Simulation summary

We ran r²SCAN on the point defect S_{Br} in a sheet of CdMn₂Br₆ (sublattice concentration 1/24) and found that its lattice parameter along the a axis is 6.738 Å, its vertical distance between the top and bottom atoms is 3.256 Å, its mean dopant–neighbour distance over the 3 closest atoms is 2.431 Å and its change in the in-plane area per atom is -1.236 %. When CaYLi₂Pb₂ (space group #12) is calculated with PBEsol, the lattice parameter along the a axis is 8.289 Å, the lattice constant b is 4.791 Å, the cell parameter along the c axis is 7.344 Å, the crystallographic density Dx is 6.346 g cm⁻³, the mean nearest-neighbour distance is 2.945 Å and the mean nearest-neighbour (NN) distance of yttrium for a coordination number of 14 is 3.304 Å. When the point defect Al_{Zn} in ordered Mg₀.₅Zn₀.₅O (space group #156) (sublattice concentration 1/9) is calculated with r²SCAN, the lattice parameter along the a axis is 3.262 Å, the cell parameter along the c axis is 5.137 Å, the mean dopant–neighbour distance over the 4 closest atoms is 1.796 Å and the per-atom volume change ΔV/V0 is 0.110 %. When the point defect Bi_{Cu} in CuMnBr₆ (space group #12) (sublattice concentration 1/4) is calculated with rVV10, the lattice parameter along the a axis is 6.422 Å, the lattice constant b is 11.05 Å, the cell parameter along the c axis is 6.425 Å, the mean dopant–neighbour distance over the 4 closest atoms is 2.887 Å and the per-atom volume change ΔV/V0 is 6.025 %. We ran r²SCAN on CuZn2GaTe4 (space group I-42m) and found that its lattice parameter along the a axis is 6.078 Å and its cell parameter along the c axis is 12.10 Å. We ran HSE06 on SnTaNbO₆ (space group #8) and found that its lattice parameter along the a axis is 9.948 Å, its lattice constant b is 3.839 Å and its cell parameter along the c axis is 7.706 Å. We ran PBEsol on a (101̄1)-cut slab of Fe₃AlGe (≈8-Å-thick layer, indices in the ordered crystal's lattice basis) and found that its lattice parameter along the a axis is 4.983 Å, its lattice constant b is 12.24 Å, its mean nearest-neighbour distance is 2.395 Å and its vertical distance between the top and bottom atoms is 7.443 Å. We ran r²SCAN on the point defect Y_{Sc} in ScCuZrSe₄ (space group #74) (sublattice concentration 1/4) and found that its lattice parameter along the a axis is 7.737 Å, its lattice constant b is 7.799 Å, its cell parameter along the c axis is 10.98 Å, its mean dopant–neighbour distance over the 6 closest atoms is 2.824 Å and its per-atom volume change ΔV/V0 is 1.611 %. When a (100)-cut slab of Ta₂WMn (film thickness ~9 Å, {110}-oriented with respect to the parent cubic axes) is calculated with PBEsol, the lattice parameter along the a axis is 3.123 Å, the lattice constant b is 8.800 Å, the mean nearest-neighbour distance is 2.623 Å and the vertical distance between the top and bottom atoms is 6.678 Å. We ran r2SCAN+rVV10 on Ta₃WSTe₇ (space group #8) (remark: doubtful: the cell's symmetry or starting geometry may have kept it from a lower structure) and found that its lattice parameter along the a axis is 6.241 Å and its lattice constant b is 3.602 Å. We ran r²SCAN on TaPd₂₃Sn₈ (space group #123) and found that its lattice parameter along the a axis is 8.061 Å and its cell parameter along the c axis is 7.967 Å. We ran r2SCAN+rVV10 on Pb₃SnSe₃Te (space group #99) and found that its lattice parameter along the a axis is 4.371 Å and its cell parameter along the c axis is 12.51 Å. We ran r²SCAN on BaMg4Ge2Si (space group P4/mmm) and found that its lattice parameter along the a axis is 4.622 Å and its cell parameter along the c axis is 8.713 Å. We ran r²SCAN on the point defect Pb_{Mo} in beta-molybdenum disilicide (sublattice concentration 1/9) and found that its lattice parameter along the a axis is 4.692 Å, its cell parameter along the c axis is 6.660 Å, its mean dopant–neighbour distance over the 10 closest atoms is 2.805 Å and its per-atom volume change ΔV/V0 is 5.922 %. We ran r²SCAN on NaAgO (space group #67) and found that its lattice parameter along the a axis is 5.639 Å, its lattice constant b is 6.115 Å and its cell parameter along the c axis is 5.315 Å. We ran r²SCAN on the point defect Ru_{Co} (site 3 of 4) in Rh₃Co₄ (space group #160) (6.25% Ru doping) and found that its lattice parameter along the a axis is 2.623 Å, its cell parameter along the c axis is 44.16 Å, its mean dopant–neighbour distance over the 12 closest atoms is 2.589 Å and its per-atom volume change ΔV/V0 is 1.011 %. When Ba2Ag4Sn3Bi (space group P-4m2) is calculated with r²SCAN, the lattice parameter along the a axis is 4.872 Å and the cell parameter along the c axis is 11.59 Å. When Ti substituting for Sc in Y5Sc4In4 (space group P-1) (1 in 8) is calculated with r²SCAN, the lattice parameter along the a axis is 4.759 Å, the lattice constant b is 8.766 Å, the cell parameter along the c axis is 9.097 Å, the mean dopant–neighbour distance over the 12 closest atoms is 3.245 Å and the per-atom volume change ΔV/V0 is -1.698 %. We ran r²SCAN on Cd₂HgS₂Te (space group #44) and found that its lattice parameter along the a axis is 4.335 Å, its lattice constant b is 12.98 Å and its cell parameter along the c axis is 6.076 Å. We ran r²SCAN on Ti6C5F (space group C2/m) and found that its lattice parameter along the a axis is 5.364 Å, its lattice constant b is 9.259 Å and its cell parameter along the c axis is 5.344 Å. When the point defect N_{O} (site 2 of 3) in Bi₃GaO₆ (space group #14) (sublattice concentration 1/24) is calculated with PBEsol, the lattice parameter along the a axis is 5.516 Å, the lattice constant b is 6.251 Å, the cell parameter along the c axis is 9.740 Å and the per-atom volume change ΔV/V0 is 1.445 %. We ran r²SCAN on Mo substituting for Ta in TaCr2 (space group Fd-3m) (25% Mo) and found that its lattice parameter along the a axis is 6.863 Å, its mean dopant–neighbour distance over the 16 closest atoms is 2.873 Å and its per-atom volume change ΔV/V0 is -1.328 %. When the point defect Li_{W} (6-fold site) in W₂As₃ (space group #12) (sublattice concentration 1/12) is calculated with r²SCAN, the lattice parameter along the a axis is 13.33 Å, the lattice constant b is 3.341 Å, the cell parameter along the c axis is 9.656 Å, the mean dopant–neighbour distance over the 6 closest atoms is 2.593 Å and the per-atom volume change ΔV/V0 is 0.484 %. We ran r²SCAN on CrPt₂Pd (space group #123) and found that its lattice parameter along the a axis is 3.894 Å and its cell parameter along the c axis is 3.886 Å. We ran rVV10 on the point defect S_{Te} (next to 1 Ga and 2 In) in ordered In₀.₁₂₅Ga₀.₈₇₅Te₀.₂₅Se₀.₇₅ (space group #1) (sublattice concentration 1/4) and found that its lattice parameter along the a axis is 3.923 Å, its lattice constant b is 6.797 Å, its cell parameter along the c axis is 16.91 Å, its mean dopant–neighbour distance over the 3 closest atoms is 2.500 Å and its per-atom volume change ΔV/V0 is -2.022 %. When Nb₂CrCo (space group #123) is calculated with r²SCAN (remark: doubtful: a missing or small moment may come from starting with too little spin, or none), the lattice parameter along the a axis is 3.087 Å, the cell parameter along the c axis is 6.022 Å, the crystallographic density Dx is 8.585 g cm⁻³, the mean nearest-neighbour distance is 2.649 Å and the mean nearest-neighbour (NN) distance of niobium for a coordination number of 14 is 2.828 Å. We ran PBEsol on a (010)-cut slab of dichromium boride (Cr₂B) (around 7 Å in thickness) and found that its lattice parameter along the a axis is 4.172 Å, its lattice constant b is 7.518 Å, its mean nearest-neighbour distance is 2.073 Å and its vertical distance between the top and bottom atoms is 6.276 Å. We ran HSE06 on In₂GaP₂As (space group #8) and found that its lattice parameter along the a axis is 13.65 Å, its lattice constant b is 4.105 Å, its cell parameter along the c axis is 5.833 Å, its crystallographic density Dx is 4.895 g cm⁻³, its mean nearest-neighbour distance is 2.453 Å and its β (conventional cell) is 115.1 °. When Mo substituting for Bi in Ca2AlBiO6 (space group P21/c) (1 in 4) is calculated with r²SCAN, the lattice parameter along the a axis is 5.430 Å, the lattice constant b is 5.553 Å, the cell parameter along the c axis is 9.416 Å, the mean dopant–neighbour distance over the 6 closest atoms is 1.932 Å and the per-atom volume change ΔV/V0 is -0.625 %. When the point defect Se_{B} (site 4 of 4) in W₃CrB₄ (space group #1) (sublattice concentration 1/16) is calculated with r²SCAN, the lattice parameter along the a axis is 3.112 Å, the lattice constant b is 3.136 Å, the cell parameter along the c axis is 8.652 Å, the mean dopant–neighbour distance over the 2 closest atoms is 2.177 Å and the per-atom volume change ΔV/V0 is 3.502 %. When the point defect Hg_{Ga} in V₂Ni₉Ga (space group #123) (sublattice concentration 1/4) is calculated with PBEsol, the lattice parameter along the a axis is 3.525 Å, the cell parameter along the c axis is 10.59 Å, the mean dopant–neighbour distance over the 12 closest atoms is 2.591 Å and the per-atom volume change ΔV/V0 is 1.247 %. We ran r²SCAN on the point defect Sc_{Ti} in TiFe₄In (space group #216) (sublattice concentration 1/4) (remark: doubtful) and found that its lattice parameter along the a axis is 6.957 Å, its mean dopant–neighbour distance over the 16 closest atoms is 2.934 Å and its per-atom volume change ΔV/V0 is 1.938 %.